DFT results

interstitial O at the Σ9 (114)[1-10] symmetric tilt grain boundary in bcc W, one O atom per 0.21 nm² of boundary, pulled along its normal at 0 K with the lateral lattice held, 34-site bicrystal 4.5 Å across at its narrowest with boundaries 13 Å apart, strain counted from the clean bicrystal's length
functional: r2SCAN
distance between the O-W neighbours that the load stretches most (at 0% strain): 2.18 Å
centre-to-nearest-nucleus radius of the biggest void at 0% elongation: 2.1 Å